{"formula": "Mo", "case": "(001) slab, 15.8 Å thick film", "xc": "optB88-vdW", "vacuum work function [eV]": 4.1, "measured": "work function = 4.4 eV (single crystal, (001) face)"}